Relaxed structures from a DFT study of a free-standing (-101) film of 8 cation layers cut from monoclinic (P21/c) Hf0.5Zr0.5O2; Hf and Zr in alternate planes, with 5 H2O taken up on each face per 35 Å² cell

They can include metastable forms, forms that only their symmetry keeps from distorting, and reference structures, such as a clean host or a free molecule. Many lattices were held, and may come from another functional. Learned potentials proposed many of the starting structures, and made any amorphous part.

A film (20 H, 8 Hf, 42 O and 8 Zr atoms), relaxed in r2SCAN+rVV10:
78
Lattice="5.2088 0 0 0 6.7262 0 0 0 34.9" pbc="T T F"
H 1.946 4.869 6.998
H 4.652 5.422 7.046
O 1.046 4.805 7.35
O 3.735 5.686 7.274
H 3.833 6.553 7.729
H 4.633 1.697 7.792
H 1.044 4.124 8.064
H 1.495 6.531 8.192
O 1.467 0.766 8.363
H 2.413 1.065 8.438
O 4.075 1.447 8.539
H 3.524 4.616 8.506
H 3.726 3.037 8.908
O 3.524 3.957 9.256
O 0.871 3.122 9.54
H 1.82 3.284 9.665
Hf 0.191 1.042 10.259
O 1.193 5.872 10.444
O 3.974 6.318 10.715
Zr 4.997 4.46 10.898
O 4.299 2.421 11.334
O 1.704 1.37 11.581
Zr 2.396 6.124 12.148
O 1.334 4.102 12.359
O 3.845 4.566 12.665
Hf 2.832 2.608 12.775
O 3.444 0.695 13.401
O 0.832 6.283 13.548
Hf 0.242 4.361 14.234
O 1.286 2.391 14.346
O 3.978 2.856 14.606
Zr 5.011 0.867 14.733
O 4.377 5.64 15.41
O 1.776 4.573 15.548
Zr 2.413 2.608 16.195
O 1.369 0.625 16.334
O 3.888 1.097 16.595
Hf 2.838 5.863 16.74
O 3.441 3.919 17.398
O 0.836 2.809 17.501
Hf 0.234 0.865 18.16
O 1.284 5.631 18.305
O 3.974 6.103 18.566
Zr 5.018 4.12 18.705
O 4.381 2.155 19.351
O 1.772 1.088 19.491
Zr 2.407 5.861 20.166
O 1.374 3.871 20.294
O 3.89 4.337 20.554
Hf 2.847 2.367 20.666
O 3.438 0.444 21.35
O 0.839 6.033 21.499
Hf 0.228 4.12 22.124
O 1.241 2.161 22.234
O 3.939 2.626 22.541
Zr 5 0.604 22.752
O 4.309 5.358 23.32
O 1.695 4.306 23.565
Zr 2.393 2.267 24.002
O 1.37 0.409 24.184
O 3.798 0.856 24.456
Hf 2.795 5.685 24.641
H 4.424 3.443 25.235
O 3.475 3.606 25.36
O 0.919 2.771 25.643
H 1.121 3.691 25.991
H 0.92 2.111 26.393
O 1.471 5.28 26.361
H 5.017 5.662 26.461
O 4.071 5.961 26.537
H 4.1 0.196 26.708
H 3.65 2.603 26.837
H 2.028 5.029 27.107
H 1.23 0.174 27.169
O 1.133 1.041 27.624
O 3.653 1.923 27.552
H 2.05 1.305 27.853
H 4.553 1.858 27.902

A film (20 H, 8 Hf, 42 O and 8 Zr atoms), relaxed in r2SCAN+rVV10:
78
Lattice="5.2088 0 0 0 6.7262 0 0 0 35.2" pbc="T T F"
H 4.615 4.1 7.018
H 1.953 4.63 7.114
O 3.754 3.712 7.261
O 1.094 4.825 7.52
H 0.966 1.222 7.914
H 1.163 5.734 7.912
H 3.829 2.056 8.231
H 3.614 4.061 8.163
O 1.223 0.637 8.633
H 2.822 1.002 8.874
O 3.751 1.381 8.933
H 0.822 3.519 8.863
O 0.63 3.121 9.734
H 2.645 3.395 9.908
O 3.138 4.236 9.863
H 2.433 4.955 10.016
Hf 0.211 1.028 10.469
O 1.273 5.82 10.69
O 4.055 6.342 11.072
Zr 4.999 4.448 11.195
O 4.341 2.429 11.653
O 1.721 1.367 11.811
Zr 2.405 6.133 12.468
O 1.329 4.104 12.648
Hf 2.837 2.605 13.038
O 3.832 4.57 12.969
O 3.419 0.701 13.71
O 0.822 6.29 13.82
Hf 0.237 4.356 14.518
O 1.284 2.391 14.625
O 3.978 2.856 14.889
Zr 5.013 0.874 15.021
O 4.381 5.643 15.696
O 1.778 4.577 15.824
Zr 2.413 2.609 16.469
O 1.368 0.626 16.613
O 3.886 1.098 16.878
Hf 2.838 5.863 17.021
O 3.439 3.919 17.677
O 0.834 2.808 17.779
Hf 0.233 0.865 18.442
O 1.283 5.63 18.585
O 3.973 6.102 18.847
Zr 5.016 4.118 18.984
O 4.38 2.154 19.633
O 1.77 1.087 19.772
Zr 2.405 5.859 20.448
O 1.372 3.869 20.575
O 3.889 4.335 20.835
Hf 2.845 2.365 20.947
O 3.436 0.442 21.632
O 0.837 6.03 21.78
Hf 0.226 4.117 22.405
O 1.239 2.158 22.516
O 3.937 2.623 22.823
Zr 4.999 0.601 23.034
O 4.308 5.355 23.601
O 1.693 4.304 23.845
Zr 2.391 2.265 24.284
O 1.369 0.406 24.465
O 3.796 0.853 24.738
Hf 2.794 5.682 24.921
H 4.422 3.44 25.516
O 3.473 3.602 25.641
O 0.916 2.768 25.923
H 1.118 3.688 26.271
O 1.468 5.276 26.641
H 0.918 2.107 26.672
H 5.013 5.658 26.743
O 4.068 5.958 26.818
H 4.097 0.193 26.989
H 3.648 2.6 27.118
H 1.228 0.17 27.445
H 2.025 5.025 27.387
O 3.65 1.92 27.833
O 1.131 1.037 27.9
H 2.047 1.3 28.13
H 4.551 1.853 28.182
